DFT results

1. PbSiCSn [R3m]: PET-OMat-S (machine-learned potential) V/N 22.6 A^3/atom
2. CsSn₄Bi₃ [P4/mmm]: r2SCAN+SOC V/N 37.7 A^3/atom